Calculated properties

r2SCAN+rVV10 predicts that C13H11NOS (P21) has a nearest-neighbour bond length d(H–N) of 1.02 angstrom, a nearest-neighbour bond length d(C–H) of 1.08 angstrom, a nearest-neighbour bond length d(C–O) of 1.23 angstrom, a NN C–C separation of 1.37 angstrom and a nearest-neighbour bond length d(C–S) of 1.71 angstrom.

r2SCAN+rVV10 predicts that C12H9ClMnN8 (P-1) has a bulk modulus B0 of 12 GPa.

r2SCAN+rVV10 gives CuScSeSrTe2 (Cmcm) a nearest-neighbour bond length d(Cu–Se) of 2.46 angstrom, a nearest-neighbour bond length d(Cu–Te) of 2.59 angstrom, a nearest-neighbour bond length d(Sc–Se) of 2.78 angstrom and a nearest-neighbour bond length d(Sr–Se) of 3.14 angstrom.

r2SCAN+rVV10 predicts that Mn4Na3Te6 (C2/m) has a stiffness coefficient c46 of -5.0 GPa.

r2SCAN gives Gd2Ti2O7 (Fd-3m) a main component Vzz of the EFG tensor at Gd of -26.3 ×10²¹ V/m², an EFG asymmetry parameter η at the Gd site of 0.00, a Gd quadrupolar coupling magnitude of 807 MHz, a Gd NQR frequency ν_NQR (highest line) of 403 MHz, a main component Vzz of the EFG tensor at Ti of 3.68 ×10²¹ V/m² and an EFG asymmetry parameter η at the Ti site of 0.00.

r2SCAN+rVV10 predicts that CH8BeF4LiNO (P21/c) has a bulk modulus B0 of 21 GPa.

r2SCAN gives Hf2Ni2Sn (P4/mbm) a plasma frequency ωp of 3.88 eV, a r.m.s. Fermi speed of 5.12 ×10⁵ m/s, a ρλ of 17.1 ×10⁻¹⁶ Ω m², a lowest Drude plasma frequency of 2.44 eV, a maximum plasma frequency of 5.77 eV and a ρλ product along the best axis of 8.05 ×10⁻¹⁶ Ω m².

r2SCAN predicts that MgPtCm2O6 (P21/c) has a volume of 12.1 Å3/atom.